Sr5OSe4 (I4, no. 79); r²SCAN+rVV10; mean vibrational wavenumber of the Sr sublattice 118 cm^-1; mean vibrational wavenumber of the O sublattice 228 cm^-1; mean vibrational wavenumber of the Se sublattice 128 cm^-1
Li2TeO3 (C2/c), at 300 K; r²SCAN+rVV10; v_median of heat carriers along the axis of largest κ 2.1 km s⁻¹; median phonon lifetime (heat-carrying modes, κ_max direction) 13 ps
Y4C7 (P21/c), electrons; r²SCAN + spin-orbit coupling (remark: The undoped crystal's own electrons and holes change the coefficient by 10 μV/K or more up to 10¹⁹ per cm³ at 300 K, up to 10¹⁹ at 600 K and up to 10²⁰ at 900 K, and the second set's often at heavier doping and lower temperature too. Those values hang on the gap, and on giving electrons and holes the same relaxation time. r2SCAN usually makes a gap too narrow. HSE06 gives these bands a gap of 0.33 eV); Seebeck coefficient at 300 K and a carrier concentration of 1e+18 cm⁻³ -84 uV/K; Seebeck coefficient at 300 K and a carrier concentration of 1e+19 cm⁻³ -158 uV/K; Seebeck coefficient at 300 K and a carrier concentration of 1e+20 cm⁻³ -59 uV/K
HfPN3 (C2/c, no. 15), holes; r²SCAN + spin-orbit coupling; (S²σ/τ)_max at T = 300 K 6.5 ×10¹⁰ W/(m K² s); (S²σ/τ)_max at T = 600 K 18 ×10¹⁰ W/(m K² s); (S²σ/τ)_max at T = 900 K 28 ×10¹⁰ W/(m K² s)
AlPSe (C2/m); r²SCAN+rVV10; 1D u_rms(Al) at 0 K 0.055 Å; 1D u_rms(P) at 0 K 0.058 Å; 1D u_rms(Se) at 0 K 0.046 Å
LiBaBi (P63/mmc, no. 194), at a temperature of 300 K; r²SCAN+rVV10; median mean free path (MFP) of heat-conducting phonons 33 nm; median velocity of the phonons responsible for heat conduction 1.5 km s⁻¹; median heat-carrier lifetime 20 ps
Ba3CaGe2O8 (P-3m1, no. 164); DFT (r2SCAN) (remark: has imaginary modes); high-frequency relative permittivity 3.42; refractive index n 1.85; birefringence 0.074; normal-incidence reflectance below the band gap 0.089; optical polarizability 24.0 Å³ per formula unit; highest LO frequency of the IR-active modes 876 cm^-1
ZnInGaTe2Se2 (C2); r²SCAN+rVV10 and r²SCAN (remark: signs depend on the cell's orientation); piezoelectric modulus e34 0.07 C/m2; piezoelectric modulus e36 -0.07 C/m2
cubic GeV4S8; r²SCAN+U and PBEsol+U; highest LO frequency of the IR-active modes 419 cm^-1
CaSbF5 (P21/c); DFT (r2SCAN); high-frequency relative permittivity 2.54; ionic permittivity 8.28; refractive index n 1.59; birefringence 0.066; normal-incidence reflectance below the band gap 0.053; optical polarizability 8.24 Å³ per formula unit
α-MnS (Fm-3m, no. 225); r²SCAN and HSE06; total (electronic + ionic) dielectric constant 22.6 [experiment: static permittivity 20 (α)]
RbZnBe3F9 (P-6c2, no. 188); DFT (r2SCAN); maximum phonon frequency 993 cm^-1; average phonon frequency 373 cm^-1; Debye temperature from the mean phonon frequency 716 K; maximum phonon gap width Δω_max 71 cm^-1; ZPE 69.4 meV per atom; gravimetric heat capacity at constant volume (298 K) 0.745 J/g·K
La2ZnIrO6 (P21/c); PBEsol+U; highest LO frequency of the IR-active modes 633 cm^-1
Mg30CdZnO32 (P4/mmm, no. 123); DFT (r2SCAN); high-frequency relative permittivity 3.11; ionic permittivity 7.47; refractive index n 1.76; birefringence 0.007; normal-incidence reflectance below the band gap 0.076; optical polarizability 59.7 Å³ per formula unit
Zr2Pd2AlBi (I-42d, no. 122); HSE06 + spin-orbit coupling; Seebeck coefficient at zero doping and 600 K with 1/τ(E) ∝ DOS(E) -543 uV/K; Seebeck coefficient at zero doping and 900 K with 1/τ(E) ∝ DOS(E) -381 uV/K
RbAuO2 (Cmcm), electrons; HSE06 + spin-orbit coupling; Seebeck coefficient at 600 K and a carrier concentration of 1e+18 cm⁻³ -726 uV/K; Seebeck coefficient at 600 K and a carrier concentration of 1e+19 cm⁻³ -528 uV/K; Seebeck coefficient at 600 K and a carrier concentration of 1e+20 cm⁻³ -332 uV/K; Seebeck coefficient at 600 K and a carrier concentration of 1e+21 cm⁻³ -159 uV/K